Simulation summary

HSE06 on r²SCAN geometries run on InGaZnO4 with an amorphous structure, In atom (with a share of the trapped electrons; neighbours O at 2.07 and 2.19 Å; nearest metal Zn at 2.67 Å; 1.97 Å from the defect) at an O vacancy holding one H (charge -1; as H on metal; the missing O was bonded to 3 In and 1 Zn; nearest metals Zn at 1.6 Å, In at 2.0 Å, In at 2.3 Å, In at 2.5 Å and Ga at 3.6 Å) (remark: such values missed their lab check, which had only other elements; a learned potential made the glass; metals trap two of the electrons, and in HSE06 such forms are almost never as stable as charge +1; the sign means little, as η is near 1) finished: ¹¹⁵In quadrupolar coupling constant C_Q = 548 MHz, asymmetry parameter η of the electric field gradient tensor = 0.97
HSE06 on r²SCAN geometries run on amorphous In-Ga-Zn oxide (In:Ga:Zn = 2:1:3), In atom (bonded to 6 O; 3.32 Å from the defect) at an O vacancy (charge 0; the missing O was bonded to 2 In and 1 Zn; nearest metals Zn at 1.7 Å, In at 1.9 Å, In at 2.1 Å, In at 3.3 Å and Zn at 3.5 Å) (remark: such values missed their lab check, which had only other elements; a learned potential made the glass; it may ionize in a larger cell) finished: ¹¹⁵In quadrupolar coupling constant C_Q = -168 MHz